According to GGA-PBEsol, SiGe5N8 (Pm) has a mean distance from Si to its 4 nearest neighbours of 1.763 Å and a mean distance from Ge to its 4 nearest neighbours of 1.836 Å. At the GGA-PBEsol level, ordered ZnSi0.25Ge0.75N2 (#1) shows a mean distance from Si to its 4 nearest neighbours of 1.761 Å. According to GGA-PBE, Zr3Si3N8 (C2) has a mean distance from Si to its 4 nearest neighbours of 1.787 Å. At the GGA-PBEsol level, ordered Ge1.5Sn0.5SiN4 (#5) shows a mean distance from Si to its 4 nearest neighbours of 1.746 Å and a mean distance from Sn to its 4 nearest neighbours of 2.001 Å. According to GGA-PBE, ordered Sn3Ge1.5Si0.5Pb (#5) has a mean distance from Si to its 4 nearest neighbours of 2.655 Å and a mean distance from Pb to its 4 nearest neighbours of 2.908 Å. According to GGA-PBEsol, Si3Ge3N8 (Pm) has a mean distance from Si to its 4 nearest neighbours of 1.750 Å and a mean distance from Ge to its 4 nearest neighbours of 1.830 Å. At the GGA-PBEsol level, ZrSiGeO6 (#3) shows a mean distance from Si to its 4 nearest neighbours of 1.625 Å and a mean distance from Ge to its 4 nearest neighbours of 1.739 Å. According to GGA-PBE, ScInSi2O7 (#5) has a mean distance from Si to its 4 nearest neighbours of 1.643 Å. According to r²SCAN, ordered Sn0.375Si0.375Ge0.25 (#1) has a mean distance from Si to its 4 nearest neighbours of 2.539 Å.